BeZn$_2$S$_3$ (space group Imm2, #44) was studied in PET-MAD-S 1.6 (machine-learned potential) (remark: without LO-TO splitting), where its highest optical phonon frequency at Γ equals 550 cm^-1.
Within PBEsol, Ta$_2$SiP$_3$ (space group P$\bar{4}$m2, #115) is found to have a mean atomic volume of 14.7 A^3/atom.
CuCdHgAs$_2$O$_8$ (space group P1, #1) was studied in LDA (remark: doubtful: it includes the strain energy of another functional's geometry), where its formation energy referenced to the P$\bar{1}$ phases of CuCd$_2$As$_2$O$_8$ and CuHg$_2$As$_2$O$_8$ equals -5.830 meV/atom.
SrZnSi (space group I4$_1$md, #109) was studied in PET-MAD-S 1.6 (machine-learned potential), where its bulk modulus B equals 54 GPa.
HfZrSnN (space group P$\bar{6}$m2, #187) was studied in HSE06, where its computed E$_g$ equals 0.00 eV.
Within r2SCAN-L, Ag4Au2TaNbS8 (space group P-4m2) is found to have a direction-averaged hole mass m$_h$ (harmonic mean) of 0.736 mₑ and a formation energy referenced to the P$\bar{4}$m2 phases of Ag$_6$TaNbS$_8$ and Au$_6$TaNbS$_8$ of 0.235 meV/atom.
CrB4 (space group Immm) was studied in HSE06, where its computed E$_g$ equals 0.00 eV.
MgHfN$_2$ (space group R$\bar{3}$m, #166) was studied in PBEsol, where its formation energy from the elements equals -1.63 eV atom⁻¹.
Within MACE-MPA-0 (machine-learned potential), Zr2MoPd (space group P4/mmm) is found to have a bulk modulus B of 150 GPa.
Within PET-OMat-S (machine-learned potential), NbRh$_2$Al$_3$ (space group P4/mmm, #123) (+2% biaxial strain parallel to (001)) is found to have a lowest q = 0 optical phonon frequency ν$_{opt}$ (minus sign if imaginary) of 102.8 cm^-1.
SrAu$_2$InSn (space group Imm2, #44) was studied in HSE06, where its DOS within ~0.2 eV of E$_F$ equals 0.403 states/eV per atom.
Ni$_2$AuGa (space group P4/mmm, #123) was studied in r2SCAN+rVV10, where its computed E$_g$ equals 0.00 eV.